First-principles data

Co(CO)(NO)* → Co(NO)* + CO* on O-precovered (11.0 nm⁻²) Al/Co-terminated CoAl(110), simulation cell of 0.91 nm² in the surface plane by harmonic transition-state theory on RPBE//rev-vdW-DF2 (remark: may include the slab's own magnetism; the surface itself rearranges; the layer rearranges into a higher form than its reference, and a lower one may exist; the program warned about an electronic state) -> log10 of the backward rate constant in s⁻¹ (300 °C, per site at unit coverages) 1.7
OH substituting for Te in freestanding monolayer 2H-WTe₂ by hybrid DFT (HSE06) (remark: the same atoms are lower as another defect; not checked against measurements) -> formation energy when neutral (from O2 gas, H2 gas and solid Te) -0.97 eV
monoclinic HfO2 in P21/c, Ba on Hf's site next to interstitial H, net spin 1 μB at charge -2 and 0 μB at charge -3 by r2SCAN + one-dimensional multiphonon theory with HSE06 coupling (remark: one charge is never the lowest (negative U); the host also self-traps holes; from an extrapolated curve; other routes probably dominate; near or past the s-wave limit, so it only shows fast capture; such values missed their lab check badly, and real capture can be far faster) -> direct multiphonon capture cross-section at 300 K (hole capture at charge -3) 6.3e-14 cm²
interstitial H near the interface of Hf0.5Zr0.5O2/SiO2 on Si(001), 0.7 Å into the amorphous SiO2 from interface 1, the upper (001) face of Si against SiO2, bonded to 2 Si at charge +1, bonded to 1 Si at charge -1 by HISS (remark: one site in one model; its rebonding leaves an atom further out short of a bond; not converged with the cell's size; its depth differs with its charge; the same calculation in HSE06 missed its lab check) -> effective correlation energy U (charge 0) 0.11 eV
hafnon (hafnium silicate), F dopant on an O site complexed with an Al dopant on a Si site, charge state -1, total spin 1/2, point group approx. Cs by r2SCAN on HSE06 geometries (remark: this charge is never the stable one) -> net spin on all the Al atoms 0.00 electrons, net spin on all the F atoms 0.04 electrons, net spin on all the Hf atoms 0.72 electrons, net spin on all the O atoms 0.21 electrons, net spin on all the Si atoms 0.03 electrons
S adatom on W(211) by RPBE (remark: not checked against measurements) -> adsorption energy from the free atom (negative if bound) -5.616 eV
a-In-Zn-O (cation ratio In:Zn = 1:3), Zn atom (bonded to 5 O; 3.37 Å from the defect) at interstitial H (charge -1; as H on metal; nearest metals Zn at 1.6 Å, Zn at 1.7 Å, Zn at 2.0 Å, Zn at 2.6 Å and Zn at 3.4 Å) by DFT (r2SCAN) (remark: not checked against measurements; a learned potential made the glass; usually not the lowest form at this charge; without the cell's charged background, about 0.2 eV higher per unit of positive charge; with the core hole its sign may differ) -> initial-state Zn 1s binding-energy shift (relative to its element's mean in the defect-free film) -0.34 eV, initial-state Zn 1s binding-energy shift (relative to the same atom without the defect) -0.14 eV
amorphous HfO2 on amorphous Al2O3, interstitial H (charge +1; 0.6 Å into the amorphous HfO2 from the interface; nearest its centre are H at 0.0 Å, O at 1.0 Å and O at 1.6 Å) in a stack by PBEsol on HSE06 geometries (remark: atoms' shifts narrowly missed their lab check; one small model of the interface; includes a wider rearrangement of the stack) -> initial-state O 1s binding-energy shift caused by the defect (one atom 3.2 Å from the defect's centre, the lower in value of 2 sorts there) 0.00 eV, initial-state O 1s binding-energy shift caused by the defect (one atom 3.2 Å from the defect's centre, the higher in value of 2 sorts there) 0.10 eV, initial-state Al 2p binding-energy shift caused by the defect (one atom 3.2 Å from the defect's centre) 0.14 eV, initial-state O 1s binding-energy shift caused by the defect (one atom 3.3 Å from the defect's centre) 0.18 eV
2H-MoSe2 (P63/mmc) with Sb on 1% of the Se sites (3.2×10²⁰ cm⁻³), bulk layered crystal, periodic array of neutral dopants, at the undoped r2SCAN+rVV10 lattice, no spin-orbit coupling by TASK on r2SCAN+rVV10 geometries (remark: the same calculation in HSE06 missed its lab check) -> theoretical change in the band gap on doping (between the host-like band edges) -0.032 eV
purple plague in Fm-3m, #225, V_Al–He complex by r2SCAN+rVV10 on rescaled r2SCAN geometries (remark: not checked against measurements; a site further from the vacancy may bind it more) -> log10 of the vacancies per host atom needed to trap half of the He (100 °C) -1.6, log10 of the vacancies per host atom needed to trap half of the He (400 °C) -1.4, log10 of the vacancies per host atom needed to trap half of the He (800 °C) -1.4
tetragonal (P42/nmc) ZrO2 with Y on 12.5% of the cation sites and compensating vacancies on 3.12% of the O sites, clamped to the polar phase's (111) plane at 0% biaxial strain, in its own lowest orientation, one quasi-random Zr28Y4O62 cell by DFT (PBEsol) (remark: the same calculation in r2SCAN+rVV10 missed its lab check; a more distorted form of the stress-free polar phase is lower) -> energy relative to the polar Pca21 film -43.3 meV per formula unit
non-crystalline Ga₂O₃, Ga atom (neighbours O at 1.84, 1.85, 1.90 and 1.92 Å; nearest metal Ga at 2.95 Å; 1.72 Å from the defect) at an O vacancy (charge +2; the missing O was bonded to 3 Ga; nearest metals Ga at 1.7 Å, Ga at 2.1 Å, Ga at 2.8 Å, Ga at 3.1 Å and Ga at 3.6 Å) by HSE06 on r2SCAN geometries (remark: such values missed their lab check; a learned potential made the glass; includes a lasting rearrangement of the glass) -> quadrupole coupling C_Q of ⁷¹Ga 17.9 MHz, field-gradient asymmetry η 0.73